| crystal | symmetry | case | theory | remark | result |
|---|---|---|---|---|---|
| Y6AsN2S2 | C2/m | Sc atom occupying an Y lattice site (site 1 of 2), 1 in 24 | r²SCAN+D3(BJ)-ATM | - | density of states within about 0.4 eV of the Fermi level 0.368 states/eV per atom |
| lanthanum sesquiselenide | P21/m | neutral Se vacancy (6-fold site), 30-atom cell, Se-rich | r2SCAN | doubtful: a label or description may not fit the structure that was computed | defect formation energy 3.32 eV |
| Zn6S5Te | R3 | neutral Zn vacancy (site 1 of 4), 24-atom cell | r²SCAN+D4 | doubtful: the moment doesn't fit the electron count, so bands are partly filled on this k-mesh | net spin moment of the cell 1.75 μB; largest spin moment on one atom 0.372 μB |
| (010)-oriented BaSrCrO4 surface | P21/m | 14.4 Å film | r2SCAN | - | ionization energy 3.55 eV |
| Ba2MgAu4Ge3 | C222 | In atom occupying a Ge lattice site (5-fold site), 1 in 9 | r2SCAN | - | density of states within about 0.4 eV of the Fermi level 0.423 states/eV per atom |
| (010)-oriented Sc2HfNiCu2Al3 surface | Amm2 | 17.9 Å film | mBEEF | - | calculated band gap 0.00 eV |
| Ta3Al2C | P4132 | Mo atom occupying a Ta lattice site, 1 in 12 | r2SCAN | - | lattice constant a 7.041 Å; mean distance from the doped site to its 2 nearest neighbours 2.184 Å; change in volume per atom -0.745 % |
| CdZn3S3Se | P1 | - | MACE-MPA-0 (machine-learned potential) | - | volume 22.6 Å³/atom |
| Ba6Al3InO12 | Amm2 | - | MACE-MPA-0 (machine-learned potential) | doubtful: the cell and its end members may not have kept one structure | energy of mixing from Ba3In2O6 and Ba3Al2O6 in the I4/mmm structure 1.841 meV/atom |
| LiLuSTe | P3m1 | - | LDA | - | mean electronic relative permittivity 6.596; long-wavelength refractive index (mean over directions) 2.568; birefringence (extraordinary less ordinary index) -0.525 |
| (100)-oriented Sr2ZnNAs surface | P21/m | 13.0 Å film | r2SCAN | - | ionization energy 2.23 eV |
| SrCu12 | C2/m | - | BEEF-vdW | - | density of states within about 0.4 eV of the Fermi level 0.319 states/eV per atom |
| Ca2CuF8 | C2/m | (100) surface, 8.9 Å film | GAM | - | ionization energy 7.34 eV |
| Sc2MnRh3 | Cmmm | - | HSEsol | - | calculated band gap 0.00 eV |
| (100)-oriented CoNbGe2 surface | P4/nmm | 9.2 Å film | HSE06 | - | calculated band gap 0.00 eV |
| LaZrTaN3 | P21/m | C atom occupying a N lattice site (4-fold site), 1 in 12 | r2SCAN | - | density of states within about 0.4 eV of the Fermi level 0.328 states/eV per atom |